{"compound": "reaction RuO(Cp)* → Ru(Cp)* + O* on Ru(10-11)", "method": "RPBE//rev-vdW-DF2", "forward activation barrier from the adsorbed reactant [eV]": 0.13}